Calculated properties

[HSE06] Ni5In3Sn2 (Cmcm): computed band gap = 0.0 eV
[AM05] WRh3 (P63/mmc), Sr substituting for Rh, 8.33% Sr: density of states within about 0.4 eV of the Fermi level = 0.797 states/eV per atom
[optB88-vdW] delafossite ScAgO2 (R-3m), (11-20) surface, 4.8 Å film: electron affinity = 2.8 eV
[r2SCAN] LuPd2Si (Pnma), (100) surface, 3.6 Å film: surface energy = 1.7 J/m2
[r2SCAN+SOC] Ti6SnSb2 (P-62m), (10-10) slab, 12.4 Å film: work function = 3.8 eV
[HSE06] CoPt2Ni (I4/mmm), (100) slab, 3.8 Å film (remark: doubtful: the cells may be in different spin or electronic states, so their differences needn't come from the stated change): density of states within about 0.2 eV of the Fermi level = 0.369 states/eV per atom, spin polarisation near the Fermi level = -40.10 %, largest spin moment on one atom = 2.511 μB
[PBEsol] InCrO3 (R-3): mean electron mass = 0.32 m_e
[PBEsol] LaInZnTeSe2 (Pm): volume = 30 Å³/atom
[BLYP] matlockite-type BaFI (P4/nmm), (100) surface, 6.9 Å film: electron affinity = 1.4 eV
[r2SCAN] Cs2Al2P2S (C2/m), (010) slab, 5.9 Å film: electron affinity = 2.0 eV
[r2SCAN] Fe3Sn (Pm-3m), (111) slab, 6.5 Å film: density of states within about 0.2 eV of the Fermi level = 0.867 states/eV per atom, spin polarisation near the Fermi level = -47.31 %, largest spin moment on one atom = 2.881 μB
[optPBE-vdW] LaCrF6 (Fm-3m) (remark: doubtful): hole mass (harmonic mean over directions) = 8.778 m_e